Simulation summary

Sc2InGaN4 (P21/m), -2.4% biaxial strain in the (001) plane | PBE0 | calculated Eg (direct) 3.204 eV